Si4Sn3Ge (P-43m, #215) by DFT (PBEsol) → Vickers hardness (empirical model) 6.179 GPa, polycrystalline P-wave velocity 5.207 km/s, polycrystalline transverse sound velocity 3.045 km/s, θD from elastic constants 341.8 K
Al3AsPSb (C222_1, #20) by DFT (PBEsol) → Vickers hardness (empirical model) 5.493 GPa, polycrystalline P-wave velocity 5.746 km/s, polycrystalline transverse sound velocity 3.197 km/s, θD from elastic constants 367.5 K
AlIn3N4 (P-43m) by DFT (LDA) → Vickers hardness (empirical model) 10.28 GPa, polycrystalline P-wave velocity 6.226 km/s, polycrystalline transverse sound velocity 3.256 km/s, θD from elastic constants 451.8 K
Al6As4SbP (C222, #21) by DFT (LDA) → Vickers hardness (empirical model) 6.286 GPa, polycrystalline P-wave velocity 5.869 km/s, polycrystalline transverse sound velocity 3.343 km/s, θD from elastic constants 390.0 K
Al2In2As2SbP (Pm, #6) by DFT (LDA) → Vickers hardness (empirical model) 5.103 GPa, polycrystalline P-wave velocity 4.802 km/s, polycrystalline transverse sound velocity 2.665 km/s, θD from elastic constants 300.0 K
In2GaAl3P6 (Cm) by DFT (PBE) → Vickers hardness (empirical model) 6.254 GPa, polycrystalline P-wave velocity 6.080 km/s, polycrystalline transverse sound velocity 3.454 km/s, θD from elastic constants 404.5 K
GaAl2BAs4 (P-42m, #111) by DFT (PBEsol) → Vickers hardness (empirical model) 7.485 GPa, polycrystalline P-wave velocity 5.789 km/s, polycrystalline transverse sound velocity 3.342 km/s, θD from elastic constants 404.9 K
Ga4P2SbAs (I-4, #82) by DFT (PBEsol) → Vickers hardness (empirical model) 6.639 GPa, polycrystalline P-wave velocity 5.122 km/s, polycrystalline transverse sound velocity 2.985 km/s, θD from elastic constants 348.6 K